{"formula": "Ge₃SiC₂", "sg": "Cm", "xc": "GFN1-xTB (tight binding)", "volume [Å³ per atom]": 16}
{"formula": "HgZnSSe", "sg": "P6₃mc", "xc": "HSE06", "formation energy [eV per atom]": -0.6}
{"formula": "Ir7RhNi2", "sg": "P3m1", "case": "+3% uniaxial strain along [0001]", "xc": "PBEsol", "energy relative to the unstrained cell [meV/atom]": 14.56, "uniaxial stress, positive in tension [GPa]": 11.51}
{"formula": "C₂₂H₂₅Br₂NO₂S₂Pb", "sg": "P1̄", "xc": "optB88-vdW", "calculated smallest direct gap [eV]": 1.649}